Computed values

At the r²SCAN+U level, the (010) surface of FeNbO4 [C2/m] (ending in half a plane of FeNbO4 over FeNbO4) shows a filled surface-state level above E_v of 0.11 eV, an energy of the lowest unoccupied surface state below the CBM of 0.15 eV and an isotropic surface stress f (tensile positive) of 1.9 N/m. At the hybrid DFT (HSE06) level, the (011) face of VSb2O5 [Pnma, no. 62] (terminated by O over Sb, O and VO, from the bulk band edges) shows an electron affinity of 2.82 eV.